HfGeO4 (No. 119); SevenNet-l3i5+D3(BJ) (machine-learned potential); bulk modulus: 174 GPa [measured: HfGeO4 (I41/a): bulk modulus 242 GPa]
TiIr2 (Cmcm); r²SCAN; volume: 14.6 Å³ per atom
Rb3KIn4Sb4H4 (No. 160); optB88-vdW; mean electron mass: 0.06 electron masses
LiBSe2 (I-42d), -0.5% uniaxial strain along [001]; rSCAN; onset of strong absorption (10 per μm): 4.149 eV; reflectance at 589 nm: 20.03 %; refractive index at 589 nm: 2.620; extinction coefficient at 589 nm: 0.000; refractive index at 193 nm: 2.531; extinction coefficient at 193 nm: 2.503